Relaxed structures from a DFT study of these cases:
- an O vacancy with added NH near the interface of amorphous SiO2 on β-Ga2O3(-201)
- an O vacancy near the interface of amorphous SiO2 on β-Ga2O3(-201)

They can include metastable forms and reference structures, such as a clean host or a free molecule. Learned potentials proposed many of the starting structures, and made any amorphous part.

A periodic cell (Ga60HNO155Si33, charge +3, net moment 1 μB), relaxed in HSE06:
250
Lattice="10.5862 0 0 0.3246 10.5813 0 0 0 27.0751" pbc="T T T"
Ga 8.014 0.597 0.348
Ga 4.114 6.815 0.318
Ga 10.295 2.897 0.604
Ga 1.775 4.776 0.661
O 9.789 1.126 0.833
O 3.518 5.17 0.905
O 5.837 7.175 0.9
O 8.079 9.406 0.895
O 8.992 6.537 1.039
O 1.436 3.06 1.146
O 2.064 0.35 1.209
Ga 6.403 8.841 1.242
O 10.775 8.891 1.249
O 6.984 1.642 1.413
O 3.062 8.009 1.374
O 4.144 2.395 1.474
O 6.326 4.49 1.46
O 5.17 10.117 1.484
O 9.119 3.853 1.583
O 0.868 5.981 1.693
Ga 0.177 0.099 2.243
Ga 4.59 4.098 2.203
Ga 5.349 1.22 2.286
Ga 7.477 3.246 2.264
Ga 6.618 6.119 2.312
Ga 9.06 8.473 2.255
Ga 2.502 2.112 2.389
Ga 1.498 7.569 2.388
Ga 3.549 9.625 2.354
Ga 9.728 5.469 2.498
O 7.227 8.013 2.953
O 0.818 1.526 3.314
O 1.737 9.327 3.305
O 9.558 10.069 3.252
O 3.518 0.75 3.426
O 5.825 2.888 3.439
O 3.023 3.673 3.426
O 8 5.342 3.437
O 5.125 5.695 3.394
O 10.071 7.304 3.404
O 6.377 0.141 3.644
O 8.545 2.317 3.681
O 4.546 8.584 3.668
O 0.144 4.418 3.757
O 2.333 6.576 3.791
Ga 8.063 0.625 4.114
Ga 10.261 2.703 4.145
Ga 1.874 4.845 4.167
Ga 4.069 6.904 4.196
Ga 6.223 9.063 4.188
Ga 3.489 0.941 5.245
Ga 5.675 3.08 5.226
Ga 10.008 7.316 5.249
Ga 1.614 9.427 5.172
Ga 7.856 5.21 5.252
O 5.145 1.433 5.892
O 7.338 3.57 5.908
O 9.514 5.671 5.924
O 1.078 7.803 5.869
O 3.266 9.87 5.855
O 0.133 0.018 6.022
O 7.963 0.716 6.029
O 8.825 8.498 6.022
O 6.108 9.161 6.037
O 2.347 2.127 6.087
O 10.169 2.812 6.052
O 4.54 4.245 6.091
O 1.746 4.933 6.064
O 6.693 6.386 6.057
O 3.932 7.05 6.068
Ga 6.198 0.345 7.033
Ga 0.771 1.552 7.011
Ga 8.398 2.443 7.021
Ga 2.964 3.687 7.031
Ga 10.601 4.557 7.05
Ga 5.134 5.801 7.034
Ga 2.152 6.691 7.015
Ga 4.319 8.798 7.038
Ga 9.478 10.029 7.001
Ga 7.297 7.923 7.053
O 3.354 5.447 8.047
O 5.554 7.57 8.044
O 9.583 1.227 8.069
O 1.198 3.344 8.12
O 0.631 6.085 8.142
O 2.778 8.206 8.103
O 7.702 9.711 8.06
O 4.966 10.338 8.087
O 6.867 1.859 8.184
O 9.069 3.921 8.18
O 1.737 0.513 8.333
O 10.458 8.981 8.321
O 3.95 2.652 8.381
O 6.144 4.748 8.379
O 8.319 6.849 8.351
Ga 3.451 0.936 8.804
Ga 7.874 5.139 8.78
Ga 10.033 7.278 8.842
Ga 1.589 9.392 8.815
Ga 5.658 3.048 8.858
Ga 3.178 5.678 9.837
Ga 9.474 1.407 9.88
Ga 1.076 3.501 9.941
Ga 5.447 7.76 9.859
Ga 7.527 9.953 9.883
O 4.856 6.093 10.392
O 7.123 8.24 10.422
O 9.209 10.379 10.489
O 0.504 1.889 10.595
O 2.735 4.042 10.584
O 4.324 8.949 10.628
O 3.295 1.131 10.674
O 7.771 5.14 10.719
O 2.127 6.9 10.699
O 9.928 7.354 10.738
O 1.416 9.49 10.697
O 5.515 3.239 10.817
O 6.077 0.46 10.879
O 10.622 4.699 10.97
O 8.406 2.415 11.268
Ga 5.964 5.098 11.432
Ga 3.638 2.746 11.576
Ga 8.148 7.168 11.598
Ga 10.321 9.242 11.591
Ga 2.828 8.428 11.667
Ga 0.774 6.251 11.768
Ga 4.8 10.377 11.812
Ga 1.592 0.737 11.87
Ga 9.054 4.222 11.854
Ga 6.59 1.931 11.98
O 6.483 6.614 12.412
O 10.512 0.237 12.641
O 8.817 8.702 12.581
O 3.086 10.056 12.627
O 4.761 1.61 12.77
O 2.152 2.41 12.789
Ga 9.266 1.492 12.899
O 3.792 7.3 12.899
O 0.766 7.827 12.912
O 8.924 5.89 12.966
O 1.84 5.286 13.122
O 9.872 3.189 13.249
O 5.405 4.346 13.154
O 5.798 9.466 13.2
O 7.597 0.84 13.313
N 6.429 3.547 13.461
Ga 7.581 9.592 13.537
Ga 1.08 3.655 13.649
Ga 5.523 7.673 13.624
H 4.55 1.597 13.709
Ga 3.069 6.333 14.228
Si 8.341 6.495 14.424
O 7.327 7.792 14.479
Si 0.432 7.895 14.511
O 0.706 9.397 14.947
O 9.694 7.15 15.057
Si 6.806 3.84 15.205
O 7.673 5.215 15.202
O 1.556 6.912 15.244
O 4.603 7.215 15.263
O 0.68 4.201 15.356
O 9.09 0.319 15.698
O 7.52 2.491 15.69
O 5.361 4.014 15.903
O 2.994 5.206 15.951
Si 1.317 5.447 16.086
Si 0.331 10.396 16.168
O 0.985 1.097 16.355
Si 7.972 1.174 16.535
O 3.042 2.772 16.483
Si 3.964 4.065 16.706
Si 4.686 7.939 16.737
O 3.716 9.249 16.828
O 6.702 0.26 16.939
O 6.218 8.39 17.035
Si 1.962 1.929 17.375
O 0.614 5.853 17.42
O 0.387 9.435 17.44
O 8.792 1.627 17.823
O 4.13 6.99 17.923
Si 6.596 9.649 18.002
O 2.93 0.958 18.185
O 8.049 4.1 18.217
O 4.195 4.461 18.242
Si 3.649 9.997 18.297
O 1.163 2.879 18.4
O 6.309 6.004 18.81
O 8.95 6.41 18.836
O 5.2 9.939 18.809
Si 4.709 5.866 18.937
Si 10.556 6.218 18.874
Si 8.35 2.688 18.953
Si 0.829 9.136 18.976
O 7.83 9.371 19.004
Si 7.743 5.387 19.171
O 2.42 9.376 19.151
O 0.621 7.59 19.341
O 6.943 2.211 19.579
Si 0.509 3.388 19.819
O 0.396 4.997 19.807
O 10.358 10.041 19.804
O 9.609 2.765 19.949
Si 8.82 9.71 20.269
O 4.186 6.02 20.437
O 7.727 4.866 20.683
Si 6.759 1.522 21.048
O 7.872 0.366 21.066
O 1.365 3.008 21.096
O 5.271 0.921 21.155
O 8.982 8.493 21.313
O 3.154 10.313 21.71
Si 4.273 5.603 22.029
O 7.152 2.657 22.122
Si 7.141 4.276 22.086
Si 4.011 0.798 22.161
O 5.589 4.688 22.204
O 3.438 2.276 22.365
Si 2.24 3.331 22.419
O 2.91 4.799 22.382
O 0.78 8.792 22.53
Si 9.726 8.612 22.761
Si 2.056 9.775 22.836
O 4.441 6.876 23.002
O 8.131 4.86 23.203
O 1.1 0.569 23.368
O 9.156 9.954 23.482
O 4.599 0.352 23.591
O 9.258 7.282 23.552
O 1.308 3.115 23.746
O 2.998 9.174 23.997
Si 8.2 6.181 24.137
O 6.686 6.66 24.286
Si 0.776 1.732 24.408
Si 5.161 7.14 24.458
Si 4.334 9.871 24.635
O 9.778 1.598 24.696
O 5.398 8.706 24.845
Si 8.899 0.213 24.857
O 8.694 5.762 25.601
O 4.237 6.537 25.617
O 7.592 0.661 25.659
O 1.481 1.472 25.864
O 9.908 9.713 25.883
O 3.661 0.031 26.036
O 10.797 7.236 26.28
O 1.783 9.39 26.326
Si 2.181 0.219 26.637
O 10.725 4.64 26.698
Si 9.781 6.036 26.732
Si 0.349 8.787 26.661

A periodic cell (Ga60HNO155Si33, charge +4), relaxed in HSE06:
250
Lattice="10.5862 0 0 0.3246 10.5813 0 0 0 27.0751" pbc="T T T"
Ga 8.027 0.589 0.337
Ga 4.121 6.802 0.321
Ga 10.315 2.884 0.582
Ga 1.789 4.766 0.648
O 9.798 1.118 0.831
O 3.528 5.162 0.923
O 5.845 7.163 0.897
O 8.091 9.398 0.886
O 9.005 6.523 1.027
O 2.069 0.348 1.206
O 1.445 3.06 1.158
Ga 6.414 8.832 1.204
O 10.784 8.88 1.24
O 7.003 1.63 1.415
O 3.071 8 1.37
O 4.157 2.389 1.47
O 6.342 4.483 1.456
O 5.183 10.107 1.47
O 9.143 3.834 1.581
O 0.885 5.965 1.692
Ga 0.189 0.092 2.23
Ga 7.494 3.239 2.25
Ga 4.606 4.088 2.198
Ga 9.071 8.463 2.241
Ga 5.362 1.211 2.268
Ga 6.634 6.113 2.305
Ga 3.558 9.619 2.334
Ga 2.516 2.105 2.383
Ga 1.501 7.563 2.372
Ga 9.745 5.455 2.478
O 7.242 8.002 2.943
O 9.571 10.06 3.245
O 0.833 1.512 3.318
O 1.748 9.319 3.294
O 3.533 0.74 3.416
O 5.841 2.883 3.434
O 3.044 3.656 3.439
O 8.019 5.334 3.43
O 5.146 5.685 3.4
O 10.087 7.295 3.391
O 6.381 0.143 3.645
O 8.55 2.32 3.692
O 4.549 8.584 3.663
O 0.15 4.418 3.764
O 2.337 6.575 3.789
Ga 8.074 0.619 4.09
Ga 10.275 2.696 4.124
Ga 1.885 4.839 4.143
Ga 4.077 6.9 4.17
Ga 6.234 9.055 4.157
Ga 3.51 0.935 5.228
Ga 5.698 3.071 5.213
Ga 7.881 5.193 5.237
Ga 10.03 7.3 5.229
Ga 1.633 9.417 5.152
O 5.159 1.431 5.9
O 7.351 3.567 5.927
O 9.529 5.666 5.934
O 1.09 7.801 5.872
O 3.277 9.87 5.853
O 0.16 0.004 6.021
O 7.982 0.703 6.021
O 10.193 2.799 6.044
O 8.851 8.485 6.008
O 6.126 9.149 6.016
O 2.379 2.114 6.099
O 4.579 4.223 6.123
O 1.765 4.925 6.054
O 6.722 6.36 6.069
O 3.947 7.041 6.053
Ga 6.222 0.324 7.003
Ga 0.797 1.537 6.998
Ga 8.432 2.424 6.996
Ga 2.98 3.683 7.022
Ga 10.629 4.544 7.03
Ga 5.148 5.804 7.021
Ga 2.169 6.685 6.992
Ga 7.321 7.913 7.024
Ga 4.335 8.79 7.006
Ga 9.507 10.01 6.978
O 3.368 5.44 8.034
O 5.57 7.567 8.021
O 7.721 9.685 8.038
O 9.605 1.209 8.057
O 1.219 3.336 8.116
O 2.801 8.194 8.101
O 4.992 10.321 8.079
O 6.898 1.844 8.187
O 9.101 3.902 8.178
O 0.657 6.07 8.151
O 1.756 0.511 8.345
O 10.474 8.98 8.333
O 3.965 2.654 8.407
O 6.162 4.769 8.432
O 8.342 6.863 8.352
Ga 7.92 5.143 8.728
Ga 3.478 0.923 8.784
Ga 5.685 3.047 8.787
Ga 10.062 7.271 8.839
Ga 1.612 9.384 8.807
Ga 3.145 5.692 9.81
Ga 5.413 7.786 9.817
Ga 7.539 9.898 9.846
Ga 9.489 1.386 9.859
Ga 1.075 3.502 9.928
O 4.815 6.131 10.379
O 7.088 8.214 10.446
O 9.186 10.383 10.498
O 0.497 1.895 10.602
O 2.735 4.05 10.582
O 4.288 8.956 10.604
O 3.319 1.128 10.67
O 7.824 5.169 10.695
O 2.11 6.91 10.693
O 9.926 7.352 10.746
O 1.407 9.502 10.7
O 6.05 0.417 10.8
O 5.556 3.275 10.866
O 10.639 4.699 10.985
O 8.393 2.424 11.264
Ga 6 5.114 11.269
Ga 3.609 2.738 11.561
Ga 8.142 7.14 11.596
Ga 10.307 9.231 11.583
Ga 2.808 8.436 11.666
Ga 6.618 1.842 11.835
Ga 0.786 6.253 11.782
Ga 4.776 10.375 11.773
Ga 1.567 0.731 11.87
Ga 9.072 4.222 11.853
O 6.442 6.519 12.424
O 10.488 0.234 12.64
O 8.795 8.694 12.573
O 3.086 10.075 12.624
O 4.838 1.695 12.757
O 2.153 2.408 12.789
Ga 9.256 1.495 12.918
O 3.765 7.316 12.9
O 0.761 7.837 12.919
O 8.892 5.879 12.998
O 1.856 5.29 13.135
O 9.871 3.188 13.249
O 5.782 9.462 13.154
O 7.561 0.859 13.274
O 5.487 4.421 13.337
Ga 7.558 9.597 13.51
Ga 5.498 7.668 13.599
H 4.635 1.579 13.692
Ga 1.086 3.658 13.656
N 6.431 3.731 13.655
Ga 3.049 6.37 14.256
Si 8.343 6.526 14.448
O 7.289 7.788 14.449
Si 0.431 7.929 14.52
O 0.721 9.43 14.944
O 9.674 7.22 15.062
O 7.72 5.259 15.301
O 1.531 6.924 15.255
O 4.585 7.215 15.258
O 0.666 4.212 15.351
Si 6.839 3.917 15.475
O 9.09 0.352 15.681
O 7.487 2.492 15.745
O 2.968 5.225 15.995
O 5.369 4.101 16.075
Si 1.291 5.455 16.101
Si 0.333 10.426 16.167
O 0.985 1.126 16.352
O 3.047 2.791 16.517
Si 7.971 1.155 16.567
Si 4.668 7.942 16.739
Si 3.917 4.104 16.803
O 3.703 9.255 16.819
O 6.703 0.235 16.941
O 6.207 8.377 17.027
Si 1.956 1.938 17.395
O 0.553 5.857 17.413
O 0.365 9.466 17.435
O 8.792 1.622 17.843
O 4.105 7 17.925
Si 6.584 9.627 18.009
O 2.92 0.955 18.191
O 7.975 4.087 18.183
O 4.096 4.491 18.341
Si 3.632 9.992 18.298
O 1.152 2.89 18.411
O 6.263 5.999 18.82
O 8.911 6.386 18.833
O 5.185 9.921 18.805
Si 10.519 6.224 18.879
Si 8.326 2.694 18.96
Si 4.662 5.903 18.984
Si 0.802 9.151 18.975
O 7.818 9.354 19.007
O 2.397 9.37 19.141
Si 7.697 5.375 19.168
O 0.574 7.605 19.322
O 6.924 2.2 19.577
Si 0.5 3.407 19.831
O 0.397 5.018 19.81
O 10.334 10.057 19.804
O 9.588 2.808 19.942
Si 8.802 9.706 20.278
O 4.154 6.099 20.479
O 7.699 4.827 20.665
Si 6.727 1.515 21.049
O 7.838 0.356 21.069
O 5.234 0.928 21.134
O 1.351 3.017 21.105
O 8.977 8.484 21.31
O 3.128 10.318 21.706
O 7.115 2.65 22.124
Si 7.111 4.269 22.084
Si 4.25 5.624 22.055
Si 3.99 0.794 22.16
O 5.564 4.7 22.188
O 3.419 2.272 22.388
Si 2.227 3.334 22.433
O 2.895 4.803 22.394
O 0.771 8.79 22.529
Si 9.72 8.603 22.76
Si 2.045 9.773 22.841
O 4.434 6.885 23.034
O 8.104 4.864 23.188
O 1.093 0.562 23.391
O 9.256 7.272 23.548
O 9.142 9.945 23.474
O 4.608 0.322 23.568
O 1.286 3.117 23.753
O 2.996 9.169 23.994
Si 8.194 6.177 24.133
O 6.688 6.676 24.304
Si 0.753 1.735 24.412
Si 5.159 7.139 24.485
Si 4.326 9.872 24.634
O 9.753 1.597 24.687
Si 8.886 0.204 24.848
O 5.374 8.703 24.901
O 8.703 5.741 25.588
O 4.238 6.505 25.629
O 7.58 0.642 25.657
O 1.439 1.487 25.884
O 9.91 9.71 25.873
O 3.644 0.071 26.013
O 10.804 7.23 26.27
O 1.786 9.394 26.324
Si 2.169 0.232 26.629
Si 0.353 8.782 26.648
O 0.154 4.631 26.688
Si 9.79 6.026 26.715

A periodic cell (Ga60HNO155Si33, charge +4, net moment 2 μB), relaxed in HSE06:
250
Lattice="10.5862 0 0 0.3246 10.5813 0 0 0 27.0751" pbc="T T T"
Ga 8.037 0.585 0.339
Ga 4.128 6.804 0.335
Ga 10.327 2.879 0.578
Ga 1.8 4.763 0.646
O 9.808 1.114 0.831
O 3.539 5.159 0.926
O 5.855 7.16 0.905
O 8.101 9.393 0.888
O 9.014 6.513 1.022
O 2.075 0.348 1.208
O 1.457 3.057 1.158
Ga 6.424 8.829 1.207
O 10.79 8.878 1.238
O 7.015 1.624 1.42
O 3.077 8 1.378
O 4.168 2.385 1.473
O 6.354 4.478 1.46
O 5.192 10.102 1.472
O 9.156 3.825 1.583
O 0.896 5.962 1.689
Ga 0.2 0.089 2.23
Ga 4.618 4.084 2.2
Ga 9.082 8.462 2.244
Ga 5.372 1.206 2.271
Ga 7.507 3.233 2.252
Ga 6.647 6.108 2.309
Ga 3.567 9.616 2.337
Ga 2.526 2.102 2.385
Ga 1.507 7.559 2.377
Ga 9.757 5.448 2.473
O 7.255 7.998 2.946
O 9.582 10.057 3.247
O 0.845 1.508 3.319
O 1.757 9.315 3.296
O 3.544 0.735 3.419
O 5.853 2.878 3.437
O 3.057 3.651 3.444
O 8.033 5.33 3.431
O 5.158 5.68 3.404
O 10.102 7.29 3.388
O 6.391 0.139 3.648
O 8.561 2.316 3.698
O 4.56 8.578 3.665
O 0.163 4.413 3.765
O 2.348 6.568 3.79
Ga 8.085 0.614 4.092
Ga 10.288 2.691 4.126
Ga 1.898 4.832 4.147
Ga 4.087 6.895 4.172
Ga 6.245 9.05 4.158
Ga 3.525 0.927 5.232
Ga 5.713 3.062 5.216
Ga 7.896 5.181 5.237
Ga 10.047 7.288 5.226
Ga 1.646 9.407 5.153
O 5.175 1.422 5.903
O 7.366 3.557 5.932
O 9.544 5.655 5.934
O 1.104 7.79 5.873
O 3.291 9.861 5.852
O 7.997 0.692 6.025
O 10.212 2.789 6.047
O 8.866 8.475 6
O 6.138 9.138 6.017
O 0.502 10.577 6.025
O 2.396 2.106 6.105
O 4.599 4.209 6.14
O 1.783 4.915 6.059
O 6.736 6.345 6.075
O 3.958 7.029 6.056
Ga 6.234 0.313 7.008
Ga 0.816 1.526 7.003
Ga 8.451 2.412 6.997
Ga 2.994 3.673 7.031
Ga 10.646 4.534 7.033
Ga 5.16 5.798 7.027
Ga 2.183 6.675 7
Ga 7.337 7.903 7.017
Ga 4.346 8.784 7.008
Ga 9.524 9.997 6.972
O 3.384 5.43 8.05
O 5.581 7.558 8.022
O 7.735 9.662 8.032
O 9.622 1.198 8.062
O 1.24 3.326 8.124
O 0.67 6.06 8.146
O 2.812 8.187 8.099
O 5.002 10.313 8.078
O 6.915 1.835 8.188
O 9.117 3.893 8.174
O 8.358 6.859 8.348
O 10.486 8.972 8.331
O 1.775 0.504 8.354
O 3.982 2.644 8.419
O 6.18 4.765 8.447
Ga 7.944 5.138 8.722
Ga 3.497 0.913 8.81
Ga 5.702 3.041 8.767
Ga 10.08 7.261 8.837
Ga 1.626 9.377 8.808
Ga 3.171 5.663 9.833
Ga 5.409 7.77 9.816
Ga 7.56 9.838 9.839
Ga 9.507 1.361 9.864
Ga 1.111 3.477 9.94
O 4.84 6.113 10.397
O 7.088 8.166 10.463
O 9.189 10.363 10.499
O 0.508 1.879 10.611
O 2.768 4.022 10.605
O 4.278 8.938 10.596
O 6.042 0.358 10.743
O 3.329 1.131 10.693
O 7.864 5.164 10.688
O 2.121 6.886 10.695
O 9.943 7.332 10.742
O 1.412 9.486 10.697
O 5.597 3.267 10.914
O 10.663 4.676 10.982
O 8.391 2.41 11.281
Ga 6.041 5.092 11.266
Ga 3.638 2.732 11.631
Ga 8.163 7.099 11.598
Ga 10.319 9.214 11.586
Ga 2.804 8.414 11.67
Ga 6.63 1.754 11.767
Ga 0.789 6.239 11.785
Ga 4.768 10.346 11.777
Ga 1.577 0.722 11.881
Ga 9.102 4.203 11.852
O 6.474 6.412 12.484
O 10.49 0.222 12.637
O 8.802 8.67 12.56
O 3.079 10.049 12.628
O 4.879 1.593 12.73
O 2.162 2.388 12.818
O 3.772 7.292 12.895
O 0.774 7.843 12.913
Ga 9.257 1.473 12.951
O 8.94 5.864 12.996
O 1.842 5.282 13.142
O 5.789 9.408 13.122
O 7.553 0.829 13.249
O 9.88 3.167 13.258
O 4.95 4.274 13.441
Ga 7.557 9.561 13.501
Ga 5.508 7.617 13.592
H 4.771 1.535 13.685
Ga 1.094 3.645 13.675
N 6.032 3.845 13.815
Ga 3.055 6.344 14.251
Si 8.357 6.514 14.438
O 7.3 7.778 14.437
Si 0.439 7.939 14.514
O 0.707 9.444 14.941
O 9.682 7.224 15.051
O 1.539 6.934 15.246
O 7.731 5.268 15.309
O 4.595 7.199 15.257
O 0.672 4.217 15.362
Si 6.784 3.984 15.506
O 9.095 0.426 15.624
O 7.438 2.539 15.672
O 2.958 5.246 16.027
Si 1.282 5.474 16.102
Si 0.323 10.47 16.142
O 0.987 1.163 16.323
O 5.396 4.189 16.263
Si 7.949 1.211 16.504
O 3.064 2.819 16.549
Si 4.671 7.956 16.725
O 3.705 9.271 16.787
O 6.707 0.258 16.889
Si 3.895 4.147 16.876
O 6.21 8.398 17.009
Si 1.947 1.963 17.39
O 0.514 5.888 17.392
O 0.333 9.53 17.424
O 8.762 1.683 17.784
O 4.097 7.04 17.927
Si 6.586 9.662 17.977
O 2.89 0.961 18.186
O 7.93 4.119 18.17
Si 3.624 10.002 18.269
O 1.138 2.911 18.406
O 4.003 4.545 18.419
O 8.872 6.415 18.82
O 5.182 9.956 18.767
Si 8.296 2.721 18.931
O 6.222 6.021 18.852
Si 10.481 6.254 18.859
Si 4.62 5.956 19.017
Si 0.786 9.184 18.954
O 7.817 9.402 18.984
O 2.388 9.369 19.106
Si 7.663 5.401 19.166
O 0.535 7.639 19.291
O 6.907 2.204 19.555
Si 0.471 3.436 19.817
O 0.361 5.046 19.788
O 10.332 10.09 19.801
O 9.562 2.827 19.908
Si 8.797 9.736 20.266
O 4.117 6.183 20.507
O 7.695 4.841 20.659
Si 6.712 1.529 21.033
O 7.833 0.38 21.066
O 5.225 0.925 21.122
O 1.302 3.059 21.107
O 8.968 8.508 21.293
O 3.116 10.321 21.692
Si 3.972 0.807 22.139
O 7.084 2.67 22.106
Si 7.089 4.288 22.071
Si 4.229 5.656 22.064
O 5.545 4.73 22.161
O 3.397 2.288 22.33
Si 2.208 3.352 22.42
O 2.88 4.821 22.395
O 0.763 8.797 22.52
Si 9.71 8.614 22.746
Si 2.037 9.779 22.832
O 4.424 6.901 23.056
O 8.079 4.875 23.183
O 1.089 0.571 23.381
O 9.244 7.279 23.529
O 9.136 9.952 23.47
O 4.577 0.359 23.561
O 1.291 3.12 23.754
O 2.989 9.182 23.988
Si 8.189 6.185 24.129
O 6.688 6.691 24.324
Si 0.752 1.739 24.409
Si 5.161 7.162 24.497
Si 4.318 9.893 24.624
O 9.753 1.6 24.686
Si 8.888 0.205 24.846
O 5.378 8.731 24.884
O 8.718 5.741 25.574
O 4.24 6.534 25.643
O 7.584 0.64 25.661
O 1.435 1.487 25.883
O 9.917 9.708 25.866
O 3.644 0.081 26.011
O 0.226 7.229 26.267
O 1.792 9.395 26.326
Si 2.17 0.235 26.63
Si 0.359 8.781 26.646
O 0.164 4.627 26.686
Si 9.8 6.022 26.708
